DFT results

At the HISS level, As incorporated on the O sublattice in monoclinic HfO$_{2}$ (oxygen site having 4 hafnium neighbours, mean distance 2.20 Å, excess of spin-up over spin-down worth 0 μB at charge +3 and 1 μB at charge +2, charge +2 relaxed to a metastable form) (remark: it has rearranged away from the named sites; one charge is never the lowest (negative U); this method missed its lab check) shows an ε(+2/+3) − E$_{v}$ of 4.44 eV and an E$_{c}$ − ε(+2/+3) of 2.14 eV.

At the DD-RSH-CAM level, Ni incorporated on the Ge sublattice in tetragonal ordered Ge$_{0.25}$Si$_{0.75}$ (P$\bar{4}$m2) (ordered phase of the alloy) (remark: less sure for a partly filled d or f shell; a charge may not be stable; this method missed its lab check) shows an ε(-2/-1) − E$_{v}$ of 0.87 eV and an E$_{c}$ − ε(-2/-1) of 0.03 eV.

According to r2SCAN+rVV10 with HSE06 band edges, Hf incorporated on the Ge sublattice in orthorhombic GeSe (remark: spin-orbit coupling matters here, and is left out; less sure for a partly filled d or f shell) has an ε(+1/+2) − E$_{v}$ of 0.77 eV and an E$_{c}$ − ε(+1/+2) of 0.58 eV.

According to G0W0 from r2SCAN + r2SCAN+rVV10 relaxation energies, P incorporated on the Ge sublattice in cristobalite-like GeSe$_{2}$ (I$\bar{4}$2d) (remark: not converged with the cell's size; not checked against measurements) has an ε(-1/+1) − E$_{v}$ of 1.71 eV.

According to G0W0 from r2SCAN + r2SCAN relaxation energies, W at an interstitial site in 4H-SiC (P6$_{3}$mc) (remark: a lower state may be missing; spin-orbit coupling matters here, and is left out; less sure for a partly filled d or f shell; a charge may not be stable; an unsure finite-size correction; the host's gap may be too narrow; not converged with the cell's size; not checked against measurements) has an ε(+3/+4) − E$_{v}$ of 0.27 eV.

According to DD-RSH-CAM + a hydrogenic model with r2SCAN's band mass, Sc incorporated on the Zn sublattice in rhombohedral zinc indium gallium oxide ZnInGaO$_{4}$ (R3m) (remark: less sure for a partly filled d or f shell; the host's gap may be too wide; this method missed its lab check) has an ε(0/+1) − E$_{v}$ of 4.44 eV and an E$_{c}$ − ε(0/+1) of 0.03 eV.

According to r2SCAN+rVV10, chromium interstitial embedded in the layer of an unsupported 2H-WS$_{2}$ monolayer (remark: the same atoms are lower as another defect; such values missed their lab check) has an ε(0/+1) − E$_{v}$ of 0.17 eV, an E$_{c}$ − ε(0/+1) of 1.80 eV, an ε(+1/0) vs. vacuum of -5.78 eV, an ε(-1/0) − E$_{v}$ of 1.74 eV, an E$_{c}$ − ε(-1/0) of 0.23 eV and an ε(0/-1) vs. vacuum of -4.21 eV.

According to HSE06 on r2SCAN geometries, an extra Mg atom in amorphous MgSiO3 (mean over cells' lowest sites) (remark: not checked against measurements; a learned potential made the glass; a charge between them is left out, as it didn't stay on the guest) has an ε(0/+2) − E$_{v}$ of 4.02 eV.

According to r2SCAN+rVV10 with spin–orbit coupling, adsorbed F atom (F_ad) on free-standing monolayer 1T-ZrSe$_{2}$ (remark: depends on the cell's size; the same atoms are lower as another defect; such values missed their lab check) has an ε(0/+1) − E$_{v}$ of -0.89 eV, an E$_{c}$ − ε(0/+1) of 1.58 eV and an ε(+1/0) vs. vacuum of -6.72 eV.

At the r2SCAN with HSE06 band edges level, Si incorporated on the O sublattice in B-Ta$_{2}$O$_{5}$ (C2/c) (Wyckoff position 4e, coordinated by 2 Ta at 1.91 Å on average) (remark: a lower state may be missing; the host's gap is unsure) shows an ε(+2/+4) − E$_{v}$ of 3.77 eV and an E$_{c}$ − ε(+2/+4) of 0.97 eV.

At the r2SCAN with HSE06 band edges + a hydrogenic model with r2SCAN's band mass level, Si incorporated on the O sublattice in anatase (TiO$_{2}$) (remark: the host's gap is unsure) shows an ε(+2/+3) − E$_{v}$ of 3.59 eV, an E$_{c}$ − ε(+2/+3) of 0.04 eV, an ε(+1/+2) − E$_{v}$ of 3.62 eV, an E$_{c}$ − ε(+1/+2) of 0.02 eV, an ε(0/+1) − E$_{v}$ of 3.63 eV and an E$_{c}$ − ε(0/+1) of 0.00 eV.

According to DD-r2SCAN, Se incorporated on the N sublattice in aluminum nitride AlN (energetically preferred configuration in each charge state) (remark: not checked against measurements) has an ε(0/+1) − E$_{v}$ of 5.74 eV, a pressure coefficient of ε(+1/0) − E$_{V}$ of 14 meV/GPa and a ∂(E$_{CBM}$ − ε(+1/0))/∂P of 30 meV/GPa.

At the DD-RSH-CAM level, Sb incorporated on the Al sublattice in zinc-blende AlP (F$\bar{4}$3m) shows an ε(+1/+2) − E$_{v}$ of 1.41 eV, an E$_{c}$ − ε(+1/+2) of 1.08 eV, an ε(0/+1) − E$_{v}$ of 1.81 eV and an E$_{c}$ − ε(0/+1) of 0.68 eV.

According to dielectric-dependent range-separated hybrid r2SCAN, adsorbed Y atom (Y_ad) on free-standing monolayer 1T-SnS$_{2}$ (remark: such values missed their lab check) has an ε(+1/+2) − E$_{v}$ of 0.76 eV, an E$_{c}$ − ε(+1/+2) of 2.83 eV and an ε(+2/+1) vs. vacuum of -7.27 eV.

At the r²SCAN level, a pair made of the O self-interstitial and Ge incorporated on the Ga sublattice in β-Ga$_{2}$O$_{3}$ (energetically preferred configuration in each charge state) (remark: its two charges lie on unlike sites or axes; not checked against measurements) shows an ε(-1/+1) − E$_{v}$ of 1.73 eV, a pressure coefficient of ε(+1/-1) − E$_{V}$ of 12 meV/GPa and a ∂(E$_{CBM}$ − ε(+1/-1))/∂P of 34 meV/GPa.

At the HSE06 level, O interstitial in amorphous In-Ga-Zn-O (In:Ga:Zn = 2:1:1) (at a site where it rests at charge 0 as a peroxide ion, with O bonded to In at 2.25 Å, In at 2.30 Å, In at 2.63 Å, and O bonded to In at 2.18 Å, In at 2.29 Å, In at 2.30 Å) (remark: a learned potential made the glass; not checked against measurements, and a related check on crystals missed; one site in one model; includes a lasting rearrangement of the glass) shows an ε(-2/0) − E$_{v}$ of 1.22 eV.

At the rev-vdW-DF2 level, an adatom of Au on free-standing monolayer InSe (remark: such values missed their lab check) shows an ε(0/+1) − E$_{v}$ of 0.89 eV, an E$_{c}$ − ε(0/+1) of 0.57 eV, an ε(+1/0) vs. vacuum of -5.27 eV, an ε(-1/0) − E$_{v}$ of 1.48 eV, an E$_{c}$ − ε(-1/0) of -0.02 eV and an ε(0/-1) vs. vacuum of -4.67 eV.

At the r2SCAN+rVV10 with HSE06 band edges level, Nb incorporated on the Hf sublattice in CdI2-type HfS$_{2}$ (remark: less sure for a partly filled d or f shell; this method missed its lab check) shows an ε(0/+1) − E$_{v}$ of 1.11 eV, an E$_{c}$ − ε(0/+1) of 0.75 eV, an ε(-1/0) − E$_{v}$ of 1.40 eV and an E$_{c}$ − ε(-1/0) of 0.46 eV.

According to HSE06, Mo at an interstitial site in ferroelectric LiTaO$_{3}$ (remark: a lower state may be missing; less sure for a partly filled d or f shell; the host's gap is unsure; the guest may have taken a host atom's site; this method missed its lab check) has an ε(0/+2) − E$_{v}$ of 4.56 eV and an E$_{c}$ − ε(0/+2) of 0.92 eV.

According to r²SCAN, Hf incorporated on the Y sublattice in C-type Y$_{2}$O$_{3}$ (energetically preferred configuration in each charge state) (remark: its two charges lie on unlike sites or axes; one charge would lose its carrier to a band; not checked against measurements) has an ε(-1/0) − E$_{v}$ of 4.75 eV, a pressure coefficient of ε(0/-1) − E$_{V}$ of 26 meV/GPa and a ∂(E$_{CBM}$ − ε(0/-1))/∂P of 1 meV/GPa.

At the HSE06 level, the N-for-O substitution in amorphous Ga-Zn oxide with 1 Ga to every 5 Zn (mean over 5 sites with 4 Zn around the replaced O) (remark: a learned potential made the glass; not checked against measurements, and a related check on crystals missed) shows an ε(-1/+1) − E$_{v}$ of 1.39 eV.

According to r2SCAN with HSE06 band edges, Ga incorporated on the Si sublattice in beta-Si$_{3}$N$_{4}$ (P6$_{3}$/m) (remark: may be too deep; the host's gap may be too narrow; this method missed its lab check) has an ε(-1/0) − E$_{v}$ of 0.90 eV and an E$_{c}$ − ε(-1/0) of 4.86 eV.

At the HISS level, Zn incorporated on the Si sublattice in low quartz (SiO$_{2}$) (overall spin moment 1 μB when the defect charge is +1, 0 μB when it is 0, metastable arrangement when it is +1) (remark: it has rearranged away from the named sites; the same atoms are lower as another defect; this method missed its lab check) shows an ε(0/+1) − E$_{v}$ of 1.43 eV and an E$_{c}$ − ε(0/+1) of 7.55 eV.

According to DD-PBE0 on r2SCAN geometries, interstitial Co in amorphous SiO$_{2}$ (averaged over the lowest-energy site in each cell) (remark: not checked against measurements; a learned potential made the glass; an electronic state is unsure; this method may prefer other sites) has an ε(0/+1) − E$_{v}$ of 7.00 eV and an ε(-1/0) − E$_{v}$ of 7.96 eV.

At the G0W0 from r2SCAN + r2SCAN relaxation energies level, Nb incorporated on the La sublattice in A-La$_{2}$O$_{3}$ (remark: less sure for a partly filled d or f shell; r2SCAN misplaces the host's 4f levels; a charge may not be stable; the host's gap may be too narrow; not converged with the cell's size; not checked against measurements) shows an ε(0/+1) − E$_{v}$ of 4.36 eV and an ε(-1/0) − E$_{v}$ of 4.62 eV.

According to DD-RSH-CAM, Au incorporated on the Mg sublattice in magnesium oxide MgO (remark: spin-orbit coupling matters here, and is left out; less sure for a partly filled d or f shell; the host's gap may be too wide; this method missed its lab check) has an ε(+2/+3) − E$_{v}$ of 1.87 eV, an E$_{c}$ − ε(+2/+3) of 6.65 eV, an ε(+1/+2) − E$_{v}$ of 2.35 eV, an E$_{c}$ − ε(+1/+2) of 6.18 eV, an ε(0/+1) − E$_{v}$ of 3.58 eV and an E$_{c}$ − ε(0/+1) of 4.94 eV.

According to G0W0 from r2SCAN + r2SCAN relaxation energies, interstitial Ta in B4C (Cm) (remark: a lower state may be missing; spin-orbit coupling matters here, and is left out; less sure for a partly filled d or f shell; the host's gap may be too narrow; not converged with the cell's size; not checked against measurements) has an ε(-3/-1) − E$_{v}$ of 3.25 eV.

At the DD-RSH-CAM level, C at an interstitial site in YAG (Y$_{3}$Al$_{5}$O$_{12}$) (remark: a lower state may be missing; the host's gap may be too wide; this method missed its lab check) shows an ε(+2/+4) − E$_{v}$ of 4.16 eV, an E$_{c}$ − ε(+2/+4) of 3.93 eV, an ε(+1/+2) − E$_{v}$ of 4.74 eV, an E$_{c}$ − ε(+1/+2) of 3.35 eV, an ε(0/+1) − E$_{v}$ of 5.32 eV and an E$_{c}$ − ε(0/+1) of 2.77 eV.

According to HSE06, Au at an interstitial site in alpha-Al$_{2}$O$_{3}$ (μ$_{tot}$(q = +5) = 0 μB, μ$_{tot}$(q = +4) = 1 μB) (remark: the same atoms are lower as another defect; one charge is never the lowest (negative U); an unsure charge correction) has an ε(+4/+5) − E$_{v}$ of 0.20 eV and an E$_{c}$ − ε(+4/+5) of 7.91 eV.

According to DD-PBE0 on r2SCAN geometries, an extra Ga atom in amorphous SiOₓ with x = 1.5 (averaged over the lowest-energy site in each cell) (remark: not checked against measurements; the glass is a bond-switching model; a charge between them is left out, as it didn't stay on the guest) has an ε(+1/+3) − E$_{v}$ of 0.45 eV.

At the DD-RSH-CAM level, B at an interstitial site in monoclinic ordered Ga$_{0.125}$Al$_{0.875}$N (Cm) (ordered phase of the alloy) (remark: a lower state may be missing; this method missed its lab check) shows an ε(+2/+3) − E$_{v}$ of 3.03 eV, an E$_{c}$ − ε(+2/+3) of 2.96 eV, an ε(+1/+2) − E$_{v}$ of 3.44 eV, an E$_{c}$ − ε(+1/+2) of 2.55 eV, an ε(0/+1) − E$_{v}$ of 4.16 eV and an E$_{c}$ − ε(0/+1) of 1.82 eV.

According to HSE06, Ti at an interstitial site in Si (energetically preferred configuration in each charge state) has an ε(0/+1) − E$_{v}$ of 1.05 eV, a pressure coefficient of ε(+1/0) − E$_{V}$ of -20 meV/GPa and a ∂(E$_{CBM}$ − ε(+1/0))/∂P of 3 meV/GPa. Experimentally, Si (Fd-3m) has a defect level above the valence band of 0.89 eV (for Ti, donor (0/+), interstitial).